Calculations on the (010) surface plane of triclinic Ba1 Cu2 Sb2 Se6 (P-1, no. 2) (6.8 Å thin film) with r2SCAN meta-GGA yield a surface formation energy of 0.1 J/m2.
With HSE06 hybrid DFT, we obtain for the (111) surface plane of cubic Al2 O1 Y6 (Fm-3m, no. 225) (21.8 Å thin film) (remark: doubtful: it includes the strain energy of another functional's geometry) a surface formation energy of 1.1 J/m2.
Calculations on the (010) surface of Mo2P3As (Cm) (6.3 Å film) with BEEF-vdW (remark: doubtful: it includes the strain energy of another functional's geometry) yield a surface formation energy of 2.2 J/m2.
With SCAN+rVV10, we obtain for the (010) surface plane of orthorhombic In2 N3 Sc1 (Immm, no. 71) (9.3 Å thin film) (remark: doubtful: it includes the strain energy of another functional's geometry) a surface formation energy of 1.2 J/m2.
With r2SCAN meta-GGA, we obtain for the (110) surface plane of tetragonal Mo1 Ta2 W1 (P4/mmm, no. 123) (4.5 Å thin film) a surface formation energy of 3.0 J/m2.
With r2SCAN meta-GGA, we obtain for the (101) surface plane of tetragonal Mg1 Ti1 (P4/nmm, no. 129) (10.9 Å thin film) a surface formation energy of 1.5 J/m2.
Calculations on the (110) surface of GaSn2Bi (I-42d) (9.1 Å film) with WC (remark: doubtful: it includes the strain energy of another functional's geometry) yield a surface formation energy of 0.5 J/m2.
Calculations on the (100) surface plane of tetragonal Ba1 Ge3 Rh1 (I4mm, no. 107) (11.3 Å thin film) with r2SCAN+D3(BJ)-ATM yield a surface formation energy of 1.0 J/m2.
Calculations on the (100) surface plane of tetragonal Al4 Co1 Ni1 Ru2 (I4/mmm, no. 139) (10.4 Å thin film) with rev-vdW-DF2 (remark: doubtful: it includes the strain energy of another functional's geometry) yield a surface formation energy of 2.3 J/m2.
Calculations on the (110) surface plane of orthorhombic Ge3 Ni2 Zr2 (Cmcm, no. 63) (7.6 Å thin film) with HISS (remark: doubtful: it includes the strain energy of another functional's geometry) yield a surface formation energy of 2.0 J/m2.
Calculations on the (11-20) surface plane of rhombohedral In1 S6 Ti3 (R-3, no. 148) (11.6 Å thin film) with rev-vdW-DF2 (remark: doubtful: it includes the strain energy of another functional's geometry) yield a surface formation energy of 0.5 J/m2.
Calculations on the (010) surface plane of orthorhombic Br3 Cl1 Pd1 Tl2 (Amm2, no. 38) (10.1 Å thin film) with r2SCAN meta-GGA yield a surface formation energy of 0.2 J/m2.
Calculations on the (11-20) surface plane of rhombohedral Bi1 In1 O3 (R3c, no. 161) (8.8 Å thin film) with HSE06 hybrid DFT yield a surface formation energy of 0.9 J/m2.
With MACE-MPA-0 (machine-learned potential), we obtain for the (110) surface plane of rutile (TiO$_2$) (13.0 Å thin film) a surface formation energy of 0.3 J/m2. Experimentally, TiO2 (rutile, P42/mnm) has a mean surface energy of 2.2 J/m² (surface enthalpy).
With HISS, we obtain for the (001) surface plane of orthorhombic Hf3 In1 Ti1 (Cmcm, no. 63) (8.7 Å thin film) (remark: doubtful: it includes the strain energy of another functional's geometry) a surface formation energy of 1.8 J/m2.
With r2SCAN meta-GGA, we obtain for the (11-20) surface plane of trigonal Cl6 Cs1 Hg1 Tl1 (P312, no. 149) (13.7 Å thin film) a surface formation energy of 0.1 J/m2.
With DFT (PBEsol), we obtain for the (010) surface plane of monoclinic Mo1 N3 Y1 (P2$_1$/m, no. 11) (3.6 Å thin film) a surface formation energy of 1.1 J/m2.
Calculations on the (001) surface plane of monoclinic Rb2 Se5 V1 (C2, no. 5) (14.8 Å thin film) with HSE06 hybrid DFT (remark: not the ground state) yield a surface formation energy of 0.4 J/m2.
Calculations on the (100) surface of CaPt2Ga2 (I4/mmm) (4.1 Å film) with DFT (PBEsol) yield a surface formation energy of 1.2 J/m2.
Calculations on the (110) surface plane of cubic Cu1 La1 Ru1 Y1 (F-43m, no. 216) (9.8 Å thin film) with r2SCAN+SOC (remark: doubtful: it includes the strain energy of another functional's geometry) yield a surface formation energy of 1.0 J/m2.
Calculations on the (110) surface of TaNbMoMn (P4mm) (8.8 Å film) with r2SCAN+rVV10 (remark: doubtful: the cells may be in different spin or electronic states, so their differences needn't come from the stated change) yield a surface formation energy of 3.1 J/m2.
With DFT (PBEsol), we obtain for the (110) surface plane of tetragonal Cr1 Rh4 (I4/m, no. 87) (4.2 Å thin film) a surface formation energy of 3.1 J/m2.
With HSE06 hybrid DFT, we obtain for the (010) surface plane of monoclinic Ca1 Co1 O5 Te1 (C2/c, no. 15) (9.2 Å thin film) a surface formation energy of 1.7 J/m2.
With HISS, we obtain for the (100) surface plane of orthorhombic Br1 Cs2 I3 Sn1 (Immm, no. 71) (5.8 Å thin film) (remark: doubtful: it includes the strain energy of another functional's geometry) a surface formation energy of 0.1 J/m2.